We ran r2SCAN meta-GGA on HfMoGe [Pnma, #62] and found that its ΔH_f is -0.60 eV/atom.